First-principles data

## Zr3Cu4Si2 (space group P-62m)
PBE results
D(E) averaged from about 0.4 eV below to about 0.4 eV above E_F: 0.419 states/eV per atom

## triclinic ordered Ga₀.₂Al₀.₈As₀.₂Sb₀.₈ (space group P1, No. 1), (010) surface, 8.7 Å slab
PBE results
surface energy σ: 0.5 J m⁻²